First-principles data

- amorphous indium gallium oxide with an atomic In:Ga ratio of 3:1, O atom (bonded to 1 In and 2 Ga at 1.83 to 2.49 Å), melt-quench model no. 7, without defects: HSE06 on r²SCAN geometries (remark: such values missed their lab check; a learned potential made the glass) C_Q(¹⁷O) 5.73 MHz
- amorphous In-Zn oxide (In:Zn = 5:1), O atom (bonded to 3 In and 1 Zn; 3.57 Å from the defect) at an O vacancy (charge +2; the missing O was bonded to 2 In and 1 Zn; nearest metals Zn at 2.3 Å, In at 2.3 Å, In at 2.5 Å, Zn at 3.0 Å and Zn at 3.1 Å): LAK on r²SCAN geometries (remark: such values missed their lab check; a learned potential made the glass; the sign means little, as η is near 1) C_Q(¹⁷O) -2.98 MHz
- glassy Ga2O3, O atom (bonded to 3 Ga at 1.82 to 2.11 Å), melt-quench model no. 5, without defects: r²SCAN (remark: such values missed their lab check; a learned potential made the glass) C_Q(¹⁷O) 4.78 MHz, quadrupolar asymmetry parameter ηQ 0.03
- amorphous In-Ga-Zn-O (In:Ga:Zn = 2:1:2), O atom (bonded to 1 In, 1 Ga and 1 Zn; 3.60 Å from the defect) at an O vacancy (charge +2; the missing O was bonded to 2 In and 1 Ga; nearest metals Ga at 2.0 Å, In at 2.4 Å, In at 2.4 Å, Zn at 3.1 Å and Ga at 3.3 Å): r²SCAN (remark: such values missed their lab check; a learned potential made the glass) C_Q(¹⁷O) 5.76 MHz, quadrupolar asymmetry parameter ηQ 0.74
- amorphous In-Ga-Zn-O (In:Ga:Zn = 1:4:1), O atom (bonded to 2 Ga and 2 Zn; 2.82 Å from the defect) at an O vacancy (charge 0; the missing O was bonded to 2 Ga and 1 Zn; nearest metals Ga at 1.5 Å, Ga at 1.6 Å, Zn at 2.2 Å, Zn at 3.6 Å and Zn at 3.6 Å): LAK on r²SCAN geometries (remark: such values missed their lab check; a learned potential made the glass) C_Q(¹⁷O) 3.10 MHz
- amorphous gallium zinc oxide with an atomic Ga:Zn ratio of 5:1, O atom (bonded to 3 Ga at 1.84 to 1.98 Å), melt-quench model no. 4, without defects: r²SCAN (remark: such values missed their lab check; a learned potential made the glass) C_Q(¹⁷O) 5.38 MHz, quadrupolar asymmetry parameter ηQ 0.67
- amorphous In-Ga-Zn-O (In:Ga:Zn = 5:1:6), O atom (bonded to 2 In and 2 Zn at 2.05 to 2.24 Å), melt-quench model no. 7, without defects: HSE06 on r²SCAN geometries (remark: such values missed their lab check; a learned potential made the glass) C_Q(¹⁷O) 5.01 MHz
- amorphous In-Ga-Zn-O (In:Ga:Zn = 3:2:1), O atom (bonded to 3 In and 1 Ga; 2.70 Å from the defect) at an O vacancy with one H 3.5 Å away (charge -1; as H on metal; the missing O was bonded to 1 Ga and 3 Zn; the metals nearest to the vacant site are Zn at 1.5 Å, Ga at 1.7 Å, Zn at 2.0 Å, In at 3.3 Å and Ga at 3.5 Å): LAK on r²SCAN geometries (remark: such values missed their lab check; a learned potential made the glass; metals trap two of the electrons, and in HSE06 such forms are almost never as stable as charge +1) C_Q(¹⁷O) 2.70 MHz
- amorphous In-Ga-Zn-O (In:Ga:Zn = 4:1:1), O atom (bonded to 2 In and 1 Ga; 3.48 Å from the defect) at interstitial H (charge +1; as a hydroxyl; nearest metals Ga at 2.3 Å, Ga at 2.6 Å, In at 2.7 Å, Zn at 3.2 Å and In at 3.2 Å): LAK on r²SCAN geometries (remark: such values missed their lab check; a learned potential made the glass) C_Q(¹⁷O) 5.36 MHz
- amorphous indium zinc oxide with an atomic In:Zn ratio of 2:1, O atom (bonded to 3 In and 1 Zn; 2.96 Å from the defect) at interstitial H (charge -1; as H on metal; nearest metals Zn at 1.6 Å, Zn at 2.4 Å, In at 2.7 Å, In at 3.3 Å and In at 3.4 Å): r²SCAN (remark: such values missed their lab check; a learned potential made the glass; usually not the lowest form at this charge) C_Q(¹⁷O) 0.68 MHz, quadrupolar asymmetry parameter ηQ 0.54
- amorphous In-Zn oxide (In:Zn = 1:1), O atom (bonded to 4 Zn; 1.99 Å from the defect) at interstitial H (charge -1; as a hydroxyl; nearest metals Zn at 2.6 Å, Zn at 2.6 Å, In at 2.7 Å, In at 2.7 Å and Zn at 3.0 Å): HSE06 on r²SCAN geometries (remark: such values missed their lab check; a learned potential made the glass; it may ionize in a larger cell; metals trap two of the electrons, and in HSE06 such forms are almost never as stable as charge +1; includes a lasting rearrangement of the glass) C_Q(¹⁷O) -2.07 MHz
- amorphous In-Zn oxide (In:Zn = 1:2), O atom (bonded to 2 In and 2 Zn at 2.02 to 2.20 Å), defect-free, quenched sample 5: HSE06 on r²SCAN geometries (remark: such values missed their lab check; a learned potential made the glass) C_Q(¹⁷O) -3.31 MHz